Computed values

When the etch step Br2(g) → Br (held as an anion, near the surface but with no covalent bond to it) + Br (on its neighbour Si and the site's own Si), with the surface's Si-Si (the named bond) parted (the first reaction of Br2 near the Si-Si back bond of (*Si)2SiBr2; once the site has reacted with 1 Br2) on Si(100)(2×1)-Br, one Br atop each dimer atom (simulation cell with a 1.18 nm² cross-section parallel to the surface) is calculated with RPBE//r2SCAN+rVV10 (remark: r2SCAN+rVV10 missed its lab check on barriers; another bond may react more easily; includes the strain of a crowded layer; one ligand starts as a bridge to another atom), the activation barrier relative to the adsorbed state is 2.19 eV, the energy of the TS referenced to the separated reactants is 2.25 eV, the activation barrier in the reverse direction is 0.26 eV and the overall barrier height, max(E<sub>j</sub> − E<sub>i</sub>) for state j after state i is 2.25 eV.